Compound & Symmetry & Functional & Enthalpy of formation [eV atom⁻¹] \\
\hline
orthorhombic BaLaAgTe$_3$ & Cmcm & r2SCAN+rVV10 & -1.56 \\